Task: estimate the r2SCAN ΔSCF on r2SCAN+rVV10 geometries result for a Cl atom (in Cl2HSi; bonded to Si; one of 2 alike) of reacted SiHCl3 (split into Cl2HSi (on Ge) and Cl (on Ge)) on clean Ge(100)-p(2×2) with buckled dimers (coverage 0.78 per nm²) (remark: its lab check passed, but had no case like this; other products may be lower).
Answer: core-level Cl 2p3/2 binding energy (from the vacuum level of the adsorbate-free surface, calibrated to one measured line) 204.51 eV

Q: What does PBEsol ΔSCF on r2SCAN+rVV10 geometries give for a Cl atom (bonded to Si, and to Ru of the surface; Cl-Si 2.20 Å, Cl-surface Ru 2.56 Å) of intact adsorbed Si2Cl6 on O-precovered Ru(0001) (0.25 ML, hcp sites, 2×2) (coverage 0.99 per nm²) (remark: its lab check passed, but had no case like this; at best metastable, as a reacted form is lower)?
A: The core-level Cl 2p3/2 binding energy (from the Fermi level, calibrated to one measured line) is 199.03 eV.

Task: estimate the RPBE ΔSCF on r2SCAN+rVV10 geometries result for a Cl atom (bonded to 2 Ru and Al of the surface) of reacted SiMe3Cl (split into C2H6Si (on Ru), CH3 (on Ru) and Cl (on Al and Ru)) on pristine RuAl(110) (coverage 1.00 per nm²) (remark: its lab check passed, but had no case like this; other products may be lower).
Answer: core-level Cl 2p3/2 binding energy (from the Fermi level, calibrated to one measured line) 198.89 eV

Q: What does r2SCAN ΔSCF on r2SCAN+rVV10 geometries give for a Cl atom (bonded to Al; one of 3 alike) of intact adsorbed AlCl3 on Si(100)-2×1 surface saturated with H–Si–Si–OH dimers, all oriented the same way within a row (coverage 0.85 per nm²) (remark: its lab check passed, but had no case like this)?
A: The core-level Cl 2p3/2 binding energy (from the vacuum level of the adsorbate-free surface, calibrated to one measured line) is 203.49 eV.

Q: What does PBEsol ΔSCF on r2SCAN+rVV10 geometries give for a Cl atom (bonded to Ta) of intact adsorbed TaCl5 on adsorbate-free Mo(110) (coverage 0.89 per nm²) (remark: its lab check passed, but had no case like this; at best metastable, as a reacted form is lower; a charge-transfer final state, so the main line may lie higher)?
A: The core-level Cl 2p3/2 binding energy (from the Fermi level, calibrated to one measured line) is 197.56 eV.

Task: estimate the PBEsol ΔSCF on r2SCAN+rVV10 geometries result for a Cl atom (in Cl3Hf; bonded to Hf) of the adsorbed product of the step HfCl4 → HfCl3* + Cl* on bare β-Ga2O3(010) (coverage 0.73 per nm²) (remark: its lab check passed, but had no case like this; the surface is metastable, as it has a lower form; the product may have lower forms).
Answer: core-level Cl 2p3/2 binding energy (from the vacuum level of the adsorbate-free surface, calibrated to one measured line) 205.20 eV

Task: estimate the PBEsol ΔSCF on r2SCAN+rVV10 geometries result for a Cl atom (bonded to Ti of the surface; accepting an H bond from O; one of 2 alike) of reacted Cl2 (split into 2 × Cl (on Ti)) on (111) face of TiN with a full O adlayer, one-third H-capped, occupying the positions of the missing next N layer (coverage 1.08 per nm²) (remark: its lab check passed, but had no case like this; an idealized termination; other products may be lower).
Answer: core-level Cl 2p3/2 binding energy (from the Fermi level, calibrated to one measured line) 198.53 eV

Q: What does PBEsol ΔSCF on r2SCAN+rVV10 geometries give for a Cl atom (in Cl3HOW; bonded to W; one of 2 alike) of the adsorbed product of the step O-WCl4* + H2O → O-WCl3(OH)* + HCl (earlier: WCl5 binds at O-H and loses Cl as HCl) on (101) face of alpha-cristobalite SiO2 carrying 4.9 hydroxyls per square nanometre as single silanols (coverage 0.61 per nm²) (remark: its lab check passed, but had no case like this; the product may have lower forms)?
A: The core-level Cl 2p3/2 binding energy (from the vacuum level of the adsorbate-free surface, calibrated to one measured line) is 204.80 eV.